Computed values

ordered Hf0.5Zr0.5I3 (space group Pmn21, #31) | r2SCAN+rVV10 | density 5.63 g cm⁻³ | signed distance to the hull of all other phases (positive above) -3 meV per atom | E_coh 3.73 eV per atom
MgLiBO3 (space group C2/c, #15) | r2SCAN meta-GGA | density 2.65 g cm⁻³
AlPt2Lu2 (space group Immm, #71) | r2SCAN meta-GGA | density 12.90 g cm⁻³ | signed distance to the hull of all other phases (positive above) 66 meV per atom | E_coh 5.96 eV per atom | electronic DOS g(E_F) 0.50 per eV per atom
Cs8Se3 (space group Pm-3m, #221) | r2SCAN+rVV10 | density 3.52 g cm⁻³ | signed distance to the hull of all other phases (positive above) 50 meV per atom | E_coh 2.33 eV per atom
Cs3BiSb6 (space group R3c) | r2SCAN+rVV10 | density 4.82 g cm⁻³ | signed distance to the hull of all other phases (positive above) 42 meV per atom | E_coh 2.53 eV per atom
FeF2 (space group C2/m, #12) | r2SCAN+U+rVV10 | density 4.34 g cm⁻³; vs experiment: FeF2 (rutile, P42/mnm): density 4.28 g/cm³
Cr2F9 (space group P1) | r2SCAN+U | density 3.35 g cm⁻³ | electronic DOS g(E_F) 0.40 per eV per atom
Bi2Y (space group C2/m, #12) | r2SCAN+rVV10 | density 9.55 g cm⁻³ | signed distance to the hull of all other phases (positive above) 102 meV per atom | E_coh 3.80 eV per atom | electronic DOS g(E_F) 0.36 per eV per atom
D019 Al3Y | r2SCAN meta-GGA | density 3.59 g cm⁻³ | signed distance to the hull of all other phases (positive above) -27 meV per atom | E_coh 4.19 eV per atom | electronic DOS g(E_F) 0.34 per eV per atom; vs experiment: Al3Y (hexagonal, high-temperature): density 3.6 g/cm³
Cu3Si (space group I4/mmm, #139) | r2SCAN meta-GGA | density 7.83 g cm⁻³ | signed distance to the hull of all other phases (positive above) 33 meV per atom | E_coh 4.13 eV per atom | electronic DOS g(E_F) 0.23 per eV per atom
NbMgF7 (space group Imma, #74) | r2SCAN meta-GGA | density 2.87 g cm⁻³ | E_coh 5.08 eV per atom
FeNpSi (space group Pnma, #62) | r2SCAN meta-GGA | density 10.52 g cm⁻³ | signed distance to the hull of all other phases (positive above) -27 meV per atom | E_coh 5.00 eV per atom | electronic DOS g(E_F) 0.54 per eV per atom
Rh4NiFeU (space group P4/mmm, #123) | DFT (PBE) | density 11.61 g cm⁻³ | signed distance to the hull of all other phases (positive above) 266 meV per atom | E_coh 5.69 eV per atom | electronic DOS g(E_F) 0.87 per eV per atom
GeH4 (space group R3, #146) | r2SCAN+rVV10 | density 2.73 g cm⁻³ | signed distance to the hull of all other phases (positive above) 158 meV per atom | E_coh 2.53 eV per atom
GdKCs2I6 (space group P21/c, #14) | DFT (PBE) | density 3.91 g cm⁻³ | signed distance to the hull of all other phases (positive above) -5 meV per atom | E_coh 2.92 eV per atom
RaBiO3 (space group Pm-3m) | r2SCAN meta-GGA | density 9.37 g cm⁻³ | signed distance to the hull of all other phases (positive above) 8 meV per atom | E_coh 4.39 eV per atom | electronic DOS g(E_F) 0.17 per eV per atom